formula	symmetry	case	method	remark	result	lab value
cubic lead scandium niobate	-	-	r²SCAN	-	density 8.008 g/cm³; mean distance to the nearest neighbour 2.172 Å; lattice constant a 8.132 Å; mean distance from the Sc site to its 6 nearest neighbours 2.083 Å	-
ScVO₃	#161	-	PBEsol	-	energy of mixing from V2O3 and Sc2O3 in the R-3c structure 49.79 meV/atom; Poisson's ratio (Hill average) 0.338; longitudinal speed of sound in a polycrystal 8.253 km/s; transverse speed of sound in a polycrystal 4.086 km/s; elastic Debye temperature 623.2 K	-
CaLaCoCu	Amm2	-	HSE06	-	calculated band gap 0.00 eV	-
YCuP	#187	-	HSE06	-	elastic constant C13 51.13 GPa; elastic constant C33 176.9 GPa; elastic constant C44 78.16 GPa; Poisson's ratio (Hill average) 0.220; longitudinal speed of sound in a polycrystal 6.115 km/s; transverse speed of sound in a polycrystal 3.665 km/s	-
ordered SnS₁.₅Se₀.₅	#2	+1.6% (100) biaxial strain, out-of-plane dimension fixed	r2SCAN+D3(BJ)-ATM	-	calculated band gap 1.14 eV	-
CrAlF₆	#148	-	AK13	-	calculated band gap 2.95 eV	-
Ru₇Cu	#225	-	PET-OMat-S (machine-learned potential)	-	lowest optical phonon at the zone centre (negative if imaginary) 44.96 cm⁻¹	-
Zn₆HgS₆Se	#160	-	Hartree-Fock	-	volume 23.1 Å³/atom	-
HfTi2NbN4	Pmm2	-	PBEsol	-	phonon-limited resistivity at 300 K 27.2 μΩ cm	-
AgCuHgSiTe₄	#82	-	r²SCAN	-	volume 29.7 Å³/atom	-
gallium antimonide	#205	-	PET-MAD-S 1.6 (machine-learned potential)	-	volume 26.6 Å³/atom	-
Cu2SiO3	Cmc21	-	r2SCAN+D3(BJ)	without LO-TO splitting	top optical phonon 1179 cm-1	-
AgFeSb	#129	-	HISS	-	net moment 0.97 μB/atom	-
LaRu₂SiAs	#107	(001)-plane biaxial strain: +1%	HISS	-	density of states within about 0.2 eV of the Fermi level 0.302 states/eV per atom; energy relative to the unstrained cell 3.858 meV/atom; mean in-plane stress, positive in tension 3.475 GPa	-
NaTl2TaO4	Cm	-	HSE06	-	energy of formation -1.86 eV/atom	-
Ge2N2O	Cmc21	-	LDA	-	mean electronic relative permittivity 4.084; long-wavelength refractive index (mean over directions) 2.021	Ge2N2O (phase not stated): refractive index 1.8 (film, GeO2 layer nitrided by long ammonia anneal)
Mo₃RuCN	#5	-	PET-OMat-S (machine-learned potential)	-	volume 12.1 Å³/atom	-
V2Nb2CN3	Amm2	-	PBEsol	-	lowest optical phonon at the zone centre (negative if imaginary) 197.5 cm⁻¹; electron-phonon coupling constant λ 0.267; electrons' mean free path at 300 K 5.933 nm	-
AlBN₂	#160	uniaxially strained by -0.8% along [0001]	LDA	-	volume 8.0 Å³/atom	-
SrCuNiZn₂	#63	-	PBEsol	-	lowest optical phonon at the zone centre (negative if imaginary) 47.11 cm⁻¹	-
MoPt₂Al	#123	-	PBEsol	-	lowest optical phonon at the zone centre (negative if imaginary) 82.49 cm⁻¹	-
DyFe₂O₆	#162	-	HSE06	-	calculated band gap 0.00 eV	-
ZrMoS₄	#59	-	vdW-DF2	-	density of states within about 0.4 eV of the Fermi level 0.595 states/eV per atom	-
CrSn₂	#180	-	LDA	not the ground state	density of states within about 0.2 eV of the Fermi level 0.804 states/eV per atom; spin polarisation near the Fermi level -3.88 %; largest spin moment on one atom 3.496 μB	-